Simulation summary

LiAs₃O₈ in C2/m; HSE06; calculated band gap: 2.76 eV
AuGe in Pnma; a learned potential, on a structure that the potential relaxed and DFT didn't; volume by a learned potential, on a structure that it relaxed and DFT didn't: 18.92 Å³ per atom; formation energy by a learned potential, on a structure that it relaxed and DFT didn't: 0.136 eV per atom; energy above rivals by a learned potential, on a structure that it relaxed and DFT didn't: 136 meV per atom